Crystal & Case & Method & Remark & Result \\
\hline
amorphous SiO$_2$ with 4.1 Si-CH$_3$ groups/nm² & C atom (in C4F5; bonded to F and 2 C) of reacted hexafluorobutadiene (split into C5H3F5 (with CH3 from the slab, with no bond to the surface) and F (on Si)), surface concentration Γ = 0.69 nm⁻² & PBEsol ΔSCF on r²SCAN+rVV10 geometries & not checked against measurements; one small patch, and a learned potential made the glass; other products may be lower & core-level C 1s binding-energy shift (relative to C bonded to 2 C and F in gaseous C4F6) -0.51 eV \\
bare α-Al2O3(0001) & C atom (in C5H5; bonded to H and 2 C; one of 4 alike) of reacted ZrCp(NMe2)3 (split into C6H18N3Zr (on Al and O) and C5H5 (on Al)), coverage 0.73 per nm² & HSE06 ΔSCF on r²SCAN+rVV10 geometries & not checked against measurements; other products may be lower & core-level C 1s binding-energy shift (relative to C bonded to H, 2 C and Zr in gaseous ZrCp(NMe2)3) -1.81 eV \\
pristine Ru(0001) & C atom (in CH3; bonded to 3 H, and to 3 Ru of the surface) of the adsorbed product of the step OMe* → O* + CH3* (earlier: OMe is adsorbed alone), surface concentration Γ = 0.99 nm⁻² & r²SCAN ΔSCF on r²SCAN+rVV10 geometries & not checked against measurements; the product may have lower forms & core-level C 1s binding-energy shift (relative to C bonded to 3 H and O in gaseous MeOH, after adding the adsorbate-free surface's work function) -3.35 eV; initial-state part of the C 1s shift (relative to C bonded to 3 H and O in gaseous MeOH, after adding the adsorbate-free surface's work function) 0.76 eV; final-state (screening) part of the C 1s shift (relative to C bonded to 3 H and O in gaseous MeOH, after adding the adsorbate-free surface's work function) -4.11 eV \\
monoclinic hafnia & C$_{O}$-S$_{O}$ associate, charge 0, on the O site with 3 Hf at 2.04 to 2.14 Å and the O site with 4 Hf at 2.14 to 2.25 Å, atom: C with 1 S at 1.82 Å and 4 Hf at 2.18 to 2.62 Å, part of the defect & r²SCAN ΔSCF & such values missed their lab check & core-level C 1s binding-energy shift (relative to interstitial C at charge +4) -10.03 eV; initial-state part of the C 1s shift (relative to interstitial C at charge +4) -8.68 eV; final-state (screening) part of the C 1s shift (relative to interstitial C at charge +4) -1.35 eV \\